compound & symmetry & case & theory & remark & result \\
\hline
samarium-doped ZrO2, monoclinic P21/c polymorph, 18.8% cation-site substitution, 4.69% of O sites vacant as compensation & - & fully relaxed, single Zr26Sm6O61 SQS & r2SCAN & - & average clamped static dielectric constant 20.0; lowest principal static κ at fixed strain 17.5; second-largest principal static permittivity at constant strain 20.7; largest principal static ε_r at constant strain 21.8 \\
β-silicon nitride & - & Mn dopant on a Si site (Mn_Si), charge 0, spin 3/2, about Cs symmetry, nucleus: N with 2 Si at 1.75 Å and 1 Mn at 1.80 Å, 1.8 Å from the atom with the most spin & PBEsol on HSE06 geometries & - & ¹⁴N Fermi contact hyperfine constant -3.80 MHz; ¹⁴N dipolar HFCC A_dip (A∥ = A_iso + 2A_dip) -0.78 MHz; ¹⁴N nuclear quadrupole coupling constant -1.30 MHz; ∫(ρ↑ − ρ↓) dV over the atom's Voronoi cell 0.036 electrons \\
amorphous mixed oxide of indium, gallium and zinc in the atomic proportions 1:3:6 & - & O atom (bonded to 1 In, 1 Ga and 2 Zn at 1.85 to 2.20 Å), pristine structure from quench run 2 & HSE06 on r²SCAN geometries & such values missed their lab check; a learned potential made the glass & C_Q(¹⁷O) -3.32 MHz \\
initially bare Si(100), with buckled dimers (p(2×2)), then modified (added Cl: 1.7 per nm²) & - & recoil ejection of SiCl from the surface, kick along the outward normal to the group SiCl as a whole, which has 3 Si-Si bonds to the surface and whose Si lies 1.93 Å below the highest atom, 1.18 nm² cell at 0 K, one trajectory after a recoil of 9.227 eV & r²SCAN molecular dynamics & - & ΔE_pot(t = 122.9 fs) 6.88 eV; ΔE_pot(t = 157.04 fs) 7.11 eV \\
neutral Be atom interacting with a neutral Na atom in vacuum & - & lowest-energy state found, μ > 0 for Na(δ+) polarity & scalar-relativistic r²SCAN & - & dipole moment function μ(R) at R = 1.2 Å 4.05 D; dipole moment function μ(R) at R = 1.3 Å 4.10 D; dipole moment function μ(R) at R = 1.4 Å 4.13 D; dipole moment function μ(R) at R = 1.5 Å 4.17 D; dipole moment function μ(R) at R = 1.6 Å 4.21 D; dipole moment function μ(R) at R = 1.8 Å 4.35 D \\
In3AlAs4 & P-43m, #215 & Hf dopant on an Al site (Hf_Al), chemically ordered alloy & r²SCAN+rVV10 with HSE06 band edges + a hydrogenic model with r²SCAN's band mass & spin-orbit coupling matters here, and is left out; less sure for a partly filled d or f shell; this method missed its lab check & (+/0) donor level above the valence band 1.03 eV; (+/0) donor level below the conduction band 0.00 eV \\
Nb(N(CH3)2)3* → Nb(N(CH3)2)2* + N(CH3)2* on the Si-terminated NbSi2(10-12) surface & - & - & r²SCAN+rVV10//rev-vdW-DF2 & this method puts whole depositions too far uphill & ΔE_rxn (species adsorbed separately) -0.51 eV \\
reaction of HF2⁻(aq) with the low-k SiOCH model cluster Si(CH3)2(OH)-OSiH3 that cleaves the Si–O bond & - & 3 additional explicit water molecules, 1 M etchant, associative mechanism & B3LYP-D4/C-PCM & this method missed its lab check & increase in Gibbs energy at 25 °C across the pair of points setting the barrier in ωB97M-V 79.4 kJ/mol \\
the gas-phase dissociative ionization e⁻ + Rh(SiH3) → Rh + SiH3⁺ + 2 e⁻ & - & - & ωB97M-V//ωB97X-D3(BJ) & not checked against measurements; a ground state's spin is unsure; an atom's spin-orbit lowering may be too small & thermochemical reaction threshold ΔE(0 K) 10.89 eV \\
substitutional fluorine impurity (F_O) in amorphous In-Ga-Zn-O of composition In:Ga:Zn = 4:2:3 & - & E_F at CBM, vs. ½F2 and ½O2, original O-site coordination: 1 Zn (2.08 Å) + 3 In (2.11, 2.18, 2.21 Å) & DD-PBE0 & a learned potential made the glass; not checked against measurements; one site in one model & defect formation energy, q = +1 -0.76 eV; defect formation energy, q = -1 0.44 eV \\
beta-gallia & - & Cr dopant on a Ga site (Cr_Ga), charge +1, spin 1, on the Ga site with 6 O at a mean 2.00 Å, about Cs symmetry, nucleus: Ga with 4 O at 1.83 to 1.89 Å, 3.44 Å from the atom with the most spin, mean of 2 alike & r²SCAN on HSE06 geometries & the isotropic part lacks core polarization; in a test radical the isotropic part was over 25% off the all-electron value & A_iso(⁶⁹Ga) 6.63 MHz; Ga-69 dipolar hyperfine constant A_dip (A∥ = A_iso + 2A_dip) 0.66 MHz \\
Si0.5Ge0.5(100)-p(2×2) (clean, asymmetric-dimer model) & - & surface Si atom (bonded to 2 Si and Ge, and to O of the adsorbate; 0.7 Å below the adsorbate-free surface's top heavy atom) beside intact adsorbed acetic acid, adsorbed at a surface density of 0.82 × 10¹⁴ per cm² & r²SCAN on r²SCAN+rVV10 geometries & one random arrangement of the alloy & ground-state q_Bader(Si) 0.35 e; net Bader charge of the core-ionized silicon atom, core-hole charge included -0.32 e \\
cobalt monosilicide & P2_13, #198 & C bound to the Si vacancy, C adjacent to 7 Co, counting the cost of creating the vacancy, diamond as C source, pure Si as sink for the removed atom & r²SCAN+rVV10 on rescaled r²SCAN geometries & not checked against measurements & solution energy E_sol excluding zero-point energy 4.11 eV \\
AlN(10-10) with 1 ML NH2 atop surface Al and 1 ML H atop surface N (one per site) & - & band of the antisymmetric N-H stretch of weakly hydrogen-bonded NH2 bonded to Al (4 modes per cell) at the reacting site after the step N-H* + MoO2Cl2 → N-MoO2Cl* + HCl, lateral cell size 0.9 nm² & r²SCAN+rVV10 & not checked against measurements; the product may have lower forms & surface-normal component of the infrared intensity per cell 6.2 km/mol \\
magnesium-doped Hf0.5Zr0.5O2, monoclinic P21/c polymorph, 9.38% cation-site substitution, 4.69% of O sites vacant as compensation & - & fully relaxed, single Zr15Hf14Mg3O61 SQS & HSE06 & - & average clamped static dielectric constant 17.2; lowest principal static κ at fixed strain 15.1; second-largest principal static permittivity at constant strain 17.9; largest principal static ε_r at constant strain 18.5 \\
gas-phase reaction GaCl2(NMe2) → GaHCl2 + MeN=CH2 & - & - & r²SCAN-D4//PBE0-D3(BJ) & not checked against measurements & enthalpy of activation, ΔH‡, at T = 298 K for one step 170.1 kJ/mol \\